Simulation summary

When the gas-phase reaction Ti(vinyl)4 → TiH(vinyl)3 + C2H2 is calculated with CCSD(T)//PBE0-D3(BJ) (remark: not checked against measurements), the ΔH(298 K) of reaction is 153.1 kJ mol⁻¹.

When the gas-phase reaction Si(CH3)3(OC(CH3)(CHC(CH3)(O))) → Si(CH3)(OC(CH3)(CHC(CH3)(O))) + C2H6 is calculated with ωB97M-V//PBE0-D3(BJ) (remark: not checked against measurements), the enthalpy change for the reaction at 298 K is 137.5 kJ mol⁻¹.

When the gas-phase reaction Cl2 → 2 Cl is calculated with r²SCAN-D4//PBE0-D3(BJ) (remark: not checked against measurements), the enthalpy change for the reaction at 298 K is 242.1 kJ mol⁻¹.

We ran PBE0-D3(BJ) on the gas-phase reaction YF3 + NH3 → YF2(NH2) + HF (remark: not checked against measurements) and found that its ΔH(298 K) of reaction is 123.5 kJ mol⁻¹ and its reaction entropy change at 298 K, 1 bar is 2 J/(mol K).

We ran PBE0-D3(BJ)//ωB97X-D3(BJ) on the gas-phase addition Ta((CH3)3CN)(N(CH3)2)3 + HI → Ta((CH3)3CNH)(N(CH3)2)3I (remark: not checked against measurements) and found that its molar reaction enthalpy ΔrH at T = 298 K is -148.4 kJ mol⁻¹.

When the homogeneous gas reaction in which RhCl(PF3) oxidatively adds NH3 to afford RhH(NH2)Cl(PF3) is calculated with ωB97M-V//ωB97X-D3(BJ) (remark: this method missed its lab check on transition metals' reaction enthalpies; a species has a lower, rearranged form), the molar reaction enthalpy ΔrH at T = 298 K is -20.8 kJ mol⁻¹, the Gibbs free energy of reaction at 100 °C and 1 bar is 36.3 kJ mol⁻¹, the Gibbs free energy of reaction at 200 °C and 1 bar is 51.6 kJ mol⁻¹, the Gibbs free energy of reaction at 300 °C and 1 bar is 66.6 kJ mol⁻¹ and the Gibbs free energy of reaction at 400 °C and 1 bar is 81.4 kJ mol⁻¹.

We ran r²SCAN-D4//PBE0-D3(BJ) on the gas-phase reaction Al(CH3CH(CH3)O)(C2H5)2 → AlH(CH3CH(CH3)O)(C2H5) + C2H4 (remark: the same calculation in ωB97M-V missed its lab check) and found that its enthalpy change for the reaction at 298 K is 126.8 kJ mol⁻¹.

When the gas-phase reaction Hf(CH3CH(CH3)O)4 + SiH3OH → Hf(CH3CH(CH3)O)3(OSiH3) + CH3CH(CH3)OH (second reactant: a molecular model of a lone silanol, in its smallest model; surface modeled: silica) is calculated with r²SCAN-D4//ωB97X-D3(BJ) (remark: not checked against measurements), the molar reaction enthalpy ΔrH at T = 298 K is -23.5 kJ mol⁻¹.

We ran PW6B95-D3(BJ)//ωB97X-D3(BJ) on the gas-phase proton-transfer reaction SiHCl3 + CH3CH(CH3)OH → SiHCl2OCH(CH3)2 + HCl and found that its molar reaction enthalpy ΔrH at T = 298 K is -27.5 kJ mol⁻¹.

We ran PBE0-D3(BJ) on the gas-phase reaction TeH(OEt) → Te + EtOH (remark: not checked against measurements; spin-orbit coupling is treated only roughly) and found that its ΔH(298 K) of reaction is 46.6 kJ mol⁻¹ and its reaction entropy change at 298 K, 1 bar is 114 J/(mol K).

When TiI4 + SiF2 → Ti(SiF2I)I3 (insertion, gas phase) is calculated with r²SCAN-D4//ωB97X-D3(BJ) (remark: the same calculation in ωB97M-V missed its lab check on transition metals' reaction enthalpies; the bond is only partly broken in the product), the molar reaction enthalpy ΔrH at T = 298 K is -57.5 kJ mol⁻¹.

We ran PW6B95-D3(BJ)//ωB97X-D3(BJ) on Ta(CH3)3Cl2 + SiH2Cl2 → Ta(CH3)2Cl3 + SiH2ClCH3 (gas-phase ligand exchange) (remark: not checked against measurements) and found that its molar reaction enthalpy ΔrH at T = 298 K is -69.8 kJ mol⁻¹.

When the gas-phase reaction InEt2(hmds) + HF → InEtF(hmds) + C2H6 (hmds: bis(trimethylsilyl)amido) is calculated with ωB97M-V//PBE0-D3(BJ) (remark: not checked against measurements), the ΔH(298 K) of reaction is -104.8 kJ mol⁻¹, the ΔG_rxn at 298 K and 1 bar is -108 kJ mol⁻¹, the ΔG_rxn at 500 K and 1 bar is -111 kJ mol⁻¹ and the ΔG_rxn at 700 K and 1 bar is -114 kJ mol⁻¹.

When the gas-phase reaction CH3CH(OH)CH2NCH2 → CH3CHOH + CH2NCH2 is calculated with optB88-vdW//PBE0-D3(BJ) (remark: not checked against measurements), the enthalpy change for the reaction at 298 K is 287.2 kJ mol⁻¹.

We ran CCSD(T)//ωB97X-D3(BJ) on WF6 + SiCl4 → WClF5 + SiCl3F (gas-phase ligand exchange) (remark: not checked against measurements) and found that its molar reaction enthalpy ΔrH at T = 298 K is -17.9 kJ mol⁻¹.

We ran r²SCAN-D4//ωB97X-D3(BJ) on the gas-phase addition WOCl4 + H2O → W(OH)2Cl4 (remark: not checked against measurements) and found that its molar reaction enthalpy ΔrH at T = 298 K is -7.8 kJ mol⁻¹.

We ran ωB97M(2)//PBE0-D3(BJ) on the gas-phase reaction WO2I2 + SiH4 → WO2HI + SiH3I (remark: not checked against measurements) and found that its ΔH(298 K) of reaction is 64.3 kJ mol⁻¹.

We ran ωB97M-V//PBE0-D3(BJ) on the gas-phase reaction PtF4 → PtF3 + F (remark: not checked against measurements; spin-orbit coupling is treated only roughly) and found that its enthalpy change for the reaction at 298 K is 269.2 kJ mol⁻¹.

We ran rev-vdW-DF2//PBE0-D3(BJ) on the gas-phase reaction SiBr2(CH3)2 → SiBr2CH3 + CH3 (remark: not checked against measurements) and found that its enthalpy change for the reaction at 298 K is 359.4 kJ mol⁻¹.

When the gas-phase proton-transfer reaction Rh(CH2CHCH2)(CO)2 + N2H4 → Rh(NH2NH)(CO)2 + CH3CHCH2 is calculated with ωB97M-V//ωB97X-D3(BJ) (remark: this method missed its lab check on transition metals' reaction enthalpies), the molar reaction enthalpy ΔrH at T = 298 K is 24.1 kJ mol⁻¹, the Gibbs free energy of reaction at 100 °C and 1 bar is 17.4 kJ mol⁻¹, the Gibbs free energy of reaction at 200 °C and 1 bar is 15.5 kJ mol⁻¹, the Gibbs free energy of reaction at 300 °C and 1 bar is 13.6 kJ mol⁻¹ and the Gibbs free energy of reaction at 400 °C and 1 bar is 11.6 kJ mol⁻¹.

When the gas-phase reaction Hf(CH3O)3Cp + C6H5OH → Hf(OC6H5)(CH3O)3 + CpH (second reactant: a molecular model of a phenolic hydroxyl; surface modeled: an oxidised carbon mask, or a resist) is calculated with r²SCAN-D4//ωB97X-D3(BJ) (remark: not checked against measurements), the molar reaction enthalpy ΔrH at T = 298 K is 1.0 kJ mol⁻¹.

When the gas-phase reaction PtMe2(cod) + SiH4 → PtHMe(cod) + SiH3Me (cod: 1,5-cyclooctadiene) is calculated with CCSD(T)//PBE0-D3(BJ) (remark: not checked against measurements), the ΔH(298 K) of reaction is -28.7 kJ mol⁻¹.

We ran r²SCAN-D4//ωB97X-D3(BJ) on the gas-phase reaction Hf(CH3O)3Cp + cyclo[NHSiH2NHSiH2] → Hf(NHSiH2NHSiH2(cyclo[CHCHCHCHCH]))(CH3O)3 (second reactant: a molecular model of a silazane ring of two Si; surface modeled: silicon nitride) (remark: not checked against measurements; the new group bends back onto the metal, which a surface may not allow; a structure keeps a stray imaginary mode) and found that its molar reaction enthalpy ΔrH at T = 298 K is -25.0 kJ mol⁻¹.

We ran ωB97M-V//ωB97X-D3(BJ) on the reaction in which gaseous WF6 and Al(N(CH3)2)3 swap ligands to produce gaseous W(N(CH3)2)F5 and Al(N(CH3)2)2F (remark: not checked against measurements) and found that its molar reaction enthalpy ΔrH at T = 298 K is -83.1 kJ mol⁻¹, its Gibbs free energy of reaction at 100 °C and 1 bar is -98.5 kJ mol⁻¹, its Gibbs free energy of reaction at 200 °C and 1 bar is -102.1 kJ mol⁻¹, its Gibbs free energy of reaction at 300 °C and 1 bar is -105.7 kJ mol⁻¹ and its Gibbs free energy of reaction at 400 °C and 1 bar is -109.1 kJ mol⁻¹.